Simulation summary

formula; space group; case; functional; IP [eV]
Cd4TeSe3; R3m; (11-20) surface, ending in Cd4TeSe3 over Cd4TeSe3, from the bulk band edges; r2SCAN+rVV10; 5.42
NiSnTeO6; P-31c; (10-10) surface, ending in NiO2 (out of NiTeO4) over TeO2 (out of NiTeO4) and Sn2O4, from the bulk band edges; r2SCAN+U; 7.56